First-principles data

Crystal; Symmetry; System; Functional; Remark; Result
OH-terminated amorphous InGaZnO₄ (6.9 OH nm⁻²); -; band of the antisymmetric deformation of SiH3 bonded to O (one mode per cell) at the reacting site before the step O-H* + O-SiH3* → (O)2SiH2* + H2 (earlier: SiH3(NiPr2) binds at O-H and loses NiPr2 as HNiPr2), cell area 1.2 nm²; r²SCAN+rVV10; "not checked against measurements; one small patch, and a learned potential made the glass"; IR band intensity per simulation cell (electric field along the surface normal) 1.8 km/mol
ZrSiO₄; I4₁/amd, tetragonal; V_O–N_O, 0 charge state, S = 1/2, symmetry close to Cs; PBEsol on HSE06 geometries; this charge is never the stable one; "sum of N atomic spin populations 0.11 electrons; sum of O atomic spin populations 0.25 electrons; sum of Si atomic spin populations 0.42 electrons; sum of Zr atomic spin populations 0.22 electrons"
α-Ga₂O₃; -; N_O center, charge state +5, off-site N (interstitial–vacancy-like), free-carrier scattering neglected, defect concentration 1×10²⁰ cm⁻³; PBEsol (partly with r²SCAN force constants) + T-matrix and Boltzmann transport; "the same calculation in r2SCAN missed its lab check on dopants that give free carriers; the defect's scattering is probably a little low"; "mean phonon-defect scattering rate at 1.5 THz (force-constant perturbation only) 24 ns⁻¹; mean phonon-defect scattering rate at 2 THz (force-constant perturbation only) 95 ns⁻¹; mean phonon-defect scattering rate at 3 THz (force-constant perturbation only) 390 ns⁻¹; mean phonon-defect scattering rate at 4 THz (force-constant perturbation only) 240 ns⁻¹; mean phonon-defect scattering rate at 6 THz (force-constant perturbation only) 250 ns⁻¹; mean phonon-defect scattering rate at 8 THz (force-constant perturbation only) 270 ns⁻¹"
Si(100)-(2×1), with one F on each dimer atom; -; one impact of a neutral 50 eV Ar atom, incident at 55° from the normal, on a line that passes 1.84 Å from F 1.5 Å above the top and 1.23 Å from F 1.5 Å above the top, slab at 0 K, depths below the host's highest atom, negative above it; r²SCAN molecular dynamics; one trajectory, not a mean; "depth of the impinging particle after 26.2 fs of simulation time -1.84 Å; depth of the impinging particle after 30.5 fs of simulation time -1.50 Å; depth of the impinging particle after 42.4 fs of simulation time -0.56 Å; depth of the impinging particle after 53.2 fs of simulation time 0.11 Å; depth of the impinging particle after 107.4 fs of simulation time 0.58 Å; depth of the impinging particle after 257 fs of simulation time -1.22 Å"
gas-phase insertion MoCp2Cl2 + SiH2 → Mo(SiH2Cl)Cp2Cl; -; -; transition-state theory with Eckart tunneling on PBE0-D3(BJ)//ωB97X-D3(BJ); "the same calculation in ωB97M-V missed its lab check on rates; spin-contaminated; overstated, as the saddle lies below the reactants; may be far slower at low pressure"; "log10 of the high-pressure-limit rate constant (cm³ molecule⁻¹ s⁻¹) at 100 °C -9.4; log10 of the high-pressure-limit rate constant (cm³ molecule⁻¹ s⁻¹) at 200 °C -9.5; log10 of the high-pressure-limit rate constant (cm³ molecule⁻¹ s⁻¹) at 300 °C -10.0; log10 of the high-pressure-limit rate constant (cm³ molecule⁻¹ s⁻¹) at 400 °C -10.6"
perovskite SrTiO3 with 1 Bi for Sr and 1 Na for Sr in 8 formula units; -; lowest arrangement found, stress-free, space group P1, pseudocubic axes a ≤ b ≤ c; PBEsol on r²SCAN+rVV10 geometries; "not checked against measurements; functionals give different space groups"; "site-averaged aa component of the Bi Born effective charge tensor 4.96 e; average Born effective charge of Bi along the b axis 4.61 e; mean bismuth Born dynamical charge along c 4.22 e; site-averaged aa component of the Ti Born effective charge tensor 7.00 e; average Born effective charge of Ti along the b axis 6.86 e; mean titanium Born dynamical charge along c 6.25 e"
zincblende Ge₀.₅Si₀.₅; -; vanadium substitutional on Si; DFT-r2SCAN; -; "no. of unpaired electrons for defect charge -1 2; V local moment for q = -1 (PAW sphere) 1.96 Bohr magnetons"
gallium arsenide (GaAs); -; Si_As–O_As, charge -1, spin 1/2, about C1 symmetry, nucleus: Ga with 3 As at 2.46 to 2.47 Å, with the most spin; DFT-HSE06; "this charge is never the stable one; the isotropic part lacks core polarization"; "Fermi contact term for ⁶⁹Ga 1823 MHz; axial hyperfine coupling constant b of ⁶⁹Ga (with A∥ = a + 2b) 77.1 MHz"
one S atom on free-standing graphene with a six-atom hole (one ring) whose 6 rim atoms each carry one H; -; -; r²SCAN+rVV10; "not checked against measurements; roughly relaxed, and needn't be a minimum or a saddle"; constrained energy at the widest channel's bottleneck relative to the free atom 1.26 eV
single Hf adatom on the Pt(100) surface; -; -; transition-state theory on r²SCAN+rVV10; this method missed its lab check on barriers; "single-path hopping rate in the most favorable direction at 25 °C 7.9e-17 s⁻¹; single-path hopping rate in the most favorable direction at 100 °C 4.2e-11 s⁻¹; single-path hopping rate in the most favorable direction at 250 °C 0.00014 s⁻¹; single-path hopping rate in the most favorable direction at 400 °C 0.58 s⁻¹"
a shorted capacitor of tetragonal (P4mm) PbZr0.5Ti0.5O3 (001) between Rh-ended RhAl(001) electrodes; -; 16 cation planes thick, ending in (Zr,Ti)O2 below and PbO above, ordered alloy, CsCl-type RhAl strained to fit the film, abrupt single-domain model, at the bottom electrode; TASK on r²SCAN+rVV10 geometries; "the same calculation in r2SCAN+rVV10 missed its lab check; the electrode is strained by up to 5.2%; a band edge is near the Fermi level in r2SCAN+rVV10, so carriers may spill into the film; includes any change in the interface's bonding"; change in the interfacial barrier E_C − E_F on ferroelectric switching (P away from minus toward the electrode) 1.69 eV
the aqueous conversion of [Pb(C4H5O6)(H2O)4]⁺ (roughly square pyramidal, singlet, ligand bound by 1 carboxyl O, protonated at alcohol O ×2 and carboxyl O) to [Pb(C4H5O6)(H2O)3]⁺ (seesaw, singlet, ligand bound by 1 carboxyl O, protonated at alcohol O ×2 and carboxyl O); -; "balanced by liquid water; ligand, in any protonation state: L-tartrate"; r²SCAN-D4/SMD//B3LYP-D4 with no outer waters; not checked against measurements; ΔG° at 25 °C 3.7 kJ/mol